Calculated properties

- La-doped m-HfO2 (P21/c), 12.5 cat% La, with 3.12% compensating O vacancies, Hf28La4O62 SQS supercell, one configuration, matched to the polar phase's (001) plane at 0% biaxial strain, own lowest-energy orientation: r2SCAN+rVV10 (remark: not checked against measurements) one third of the trace of the static dielectric tensor at fixed strain 18.4, ε_⊥ at constant strain (long axis ∥ film normal, twofold axis in the film plane) 16.2, average high-frequency dielectric constant ε_∞ 4.54, lowest principal static κ at fixed strain 16.0, intermediate principal static κ at fixed strain 19.2, largest principal static dielectric constant at fixed strain 20.0
- tetragonal polymorph of HfO2 (P42/nmc) with cerium replacing 18.8% of the host cations, fully relaxed, single Hf26Ce6O64 SQS: DFT-PBEsol (remark: the same calculation in r2SCAN+rVV10 missed its lab check; the tetragonal cell is distorted, and is tetragonal only on average) one third of the trace of the static dielectric tensor at fixed strain 30.6, lowest principal static κ at fixed strain 27.4, intermediate principal static κ at fixed strain 31.0, largest principal static dielectric constant at fixed strain 33.5
- polar orthorhombic HfO2 (space group 29) with cation-site Nd at 6.25% and compensating O vacancies on 1.56% of the O sublattice, (111) film, ε_xx = ε_yy = 0%, single SQS cell (Hf30Nd2O63): r2SCAN+rVV10 (remark: not checked against measurements) one third of the trace of the static dielectric tensor at fixed strain 21.7, static dielectric constant perpendicular to the film plane at constant strain 21.6, average high-frequency dielectric constant ε_∞ 4.70, ε_11^S (static, a = long axis) 19.2, strain-clamped static dielectric constant ε_bb 22.9, static dielectric constant parallel to the polarization axis c at constant strain 22.8
- SrZrO3 perovskite, film orientation (001), biaxial strain +2%, space group Pnma (No. 62), pseudocubic frame with a ≤ b, single domain, temperature 0 K, constant strain: DFT-PBEsol (remark: not checked against measurements) ⟨ε_s⟩ 47.7, out-of-plane ε(0) 34.6, zero-frequency relative permittivity along a 54.2, total (electronic + ionic) dielectric constant along b 54.2, static permittivity ε_c 34.6